DFT results

Crystal  Space group  System  Method  Result  lab value
ordered ZnS$_{0.8}$Se$_{0.2}$  R3m  -  LAK  hole mass (harmonic mean over directions) 0.477 m_e  -
14H-silicon carbide  -  (0001) in-plane biaxial strain of -1.6%  GGA-PBEsol  hole mass (harmonic mean over directions) 0.751 m_e; mean in-plane stress, positive in tension -10.18 GPa  unstrained SiC (4H, P63mc): hole mass = 1 m_e (density-of-states)
Pb$_{2}$SnZr$_{3}$O$_{9}$  P$\bar{3}$m1  same cell size and shape as Pb$_{2}$SnTi$_{3}$O$_{9}$  GGA-PBEsol  hole mass (harmonic mean over directions) 0.360 m_e  -
Li$_{2}$MgSi$_{2}$O$_{6}$  R$\bar{3}$  -  GGA-PBE  hole mass (harmonic mean over directions) 2.721 m_e  -